DFT results

cubic Au12Ge (#204), Pd substituting for Au, 1 in 24; DFT-LDA (remark: doubtful: it includes the strain energy of another functional's geometry); substitution energy: -0.40 eV
Pd20Te7 (R-3), Bi substituting for Pd (site 3 of 4), 1 in 20; SG4 (remark: doubtful: it includes the strain energy of another functional's geometry); substitution energy: 0.74 eV
ringwoodite (magnesium orthosilicate), Re substituting for Mg, 1 in 8; r2SCAN meta-GGA (remark: doubtful); substitution energy: 7.10 eV
monoclinic K2ScBiTe4 (#10), Se substituting for Te (next to 2 Bi, 3 K and 1 Sc), 1 in 16; DFT (PBEsol); substitution energy: -0.47 eV
monoclinic Cd2Sn2AsSb3 (#5), Al substituting for Cd, 1 in 8; HSE06 hybrid DFT (remark: doubtful); substitution energy: 0.29 eV
MgZr6Al (P4/mmm), Mn substituting for Mg, 1 in 4; BEEF-vdW; substitution energy: 0.41 eV
In3Ga3As4Sb2 (Pm), Te substituting for As (site 4 of 4), 1 in 8; optB88-vdW (remark: doubtful: it includes the strain energy of another functional's geometry); substitution energy: 0.07 eV
rhombohedral Ba3Cr2S6 (#167), N substituting for S, 1 in 24; r2SCAN meta-GGA (remark: not the ground state); substitution energy: 2.68 eV
monoclinic Ca2ScMoO6 (#12), vanadium substituting for Mo, 1 in 4; r²SCAN+D3(BJ) (remark: doubtful: it includes the strain energy of another functional's geometry); substitution energy: -1.88 eV
orthorhombic Au7ZnIn2Sb2 (#69), Cu substituting for Au (6-fold site), 1 in 14; r²SCAN+rVV10; substitution energy: 0.53 eV
scheelite zirconium germanate, Te substituting for Ge, 1 in 4; DFT (PBEsol); substitution energy: 3.57 eV
rhombohedral Ni3Au3Te8 (#166), Cu substituting for Au (6-fold site), 1 in 6; PET-MAD-S 1.6 (machine-learned potential); substitution energy: -0.04 eV
rhombohedral Mg5Zn (#155), Ga substituting for Zn, 1 in 8; WC (remark: doubtful: it includes the strain energy of another functional's geometry); substitution energy: -0.34 eV
hexagonal Zr5FeSb3 (#193), Ni substituting for Fe, 1 in 4; DFT (PBEsol); substitution energy: -0.89 eV
triclinic SnMoS2Se2 (#1), Cl substituting for S (site 1 of 4), 1 in 12; r²SCAN+rVV10; substitution energy: -1.18 eV
rhombohedral Pd3Tl2Se2 (#166), Te substituting for Se, 1 in 8; PET-MAD-S 1.6 (machine-learned potential); substitution energy: 0.30 eV
monoclinic Ru2Pt5AgAl7 (#8), Si substituting for Al (site 4 of 7), 1 in 21; DFT (PBEsol); substitution energy: -0.07 eV
cadmium germanium phosphide chalcopyrite, Cl substituting for P, 1 in 16; HSE06 hybrid DFT; substitution energy: 0.43 eV
monoclinic Al4As3Sb (#8), Cd substituting for Al (site 3 of 6), 1 in 24; vdW-DF2 (remark: doubtful: it includes the strain energy of another functional's geometry); substitution energy: 1.34 eV
tetragonal TiTa3Mo4 (#123), Nb substituting for Ta (site 2 of 3), 1 in 12; r²SCAN+SOC (remark: doubtful: it includes the strain energy of another functional's geometry); substitution energy: 0.11 eV
rhombohedral LaTiO3 (lanthanum titanium trioxide) (#167), N substituting for O, 1 in 18; DFT (PBEsol); substitution energy: 2.12 eV
tetragonal Bi2MoO6 (#136), Nb substituting for Mo, 1 in 4; HSE06 hybrid DFT (remark: doubtful: it includes the strain energy of another functional's geometry); substitution energy: -1.75 eV
trigonal Ca3Cu2Mn2As4 (#164), Ge substituting for As (3-fold site), 1 in 12; DFT (PBEsol); substitution energy: 1.02 eV
orthorhombic ScPtGaAl (#36), Ge substituting for Al, 1 in 8; r2SCAN meta-GGA; substitution energy: 0.36 eV